Computed values

At the PBEsol level, WRuIr2 in Pmm2 ([001] axis strained uniaxially by -1%) shows a longest Ir bond length in the first coordination shell of 2.782 Å and a mean lateral strain ε_lat of 0.243 %.
At the PBEsol level, Ir2Se3 in Pbcn shows a longest Ir bond length in the first coordination shell of 2.526 Å.